First-principles data

* B-doped Σ27 (115)[1-10] symmetric tilt grain boundary in fcc Cu, interstitial segregant, 1.0 atoms/nm² of boundary: r2SCAN meta-GGA (remark: may depend on the cell's size) minimum B–Cu separation 2.01 angstrom, net Bader charge of the B solute atom -0.34 e, Δδ_n (normal expansion, relative to clean GB) 0.04 angstrom